DFT results

transition-state theory on rev-vdW-DF2//r2SCAN+rVV10 run on (101) surface of α-cristobalite SiO2 with 4.9 Q³ silanols per nm², reaction O-Si(NMe2)3* + NH3 → O-Si(NH2)(NMe2)2* + HNMe2 (co-reactant's ligand exchange; following O-H* + Si(NMe2)4 → O-Si(NMe2)3* + HNMe2; the grafted Si is bonded to one O of the surface), computational cell spanning 1.63 nm^2 (remark: r2SCAN+rVV10 missed its lab check on barriers; a higher saddle may lie on the way) finished: log10 of the rate constant of crossing the barrier in s⁻¹ (from the adsorbed state, 300 °C) = -2.5, log10 of the rate constant of crossing the barrier in s⁻¹ (from the adsorbed state, 400 °C) = -0.6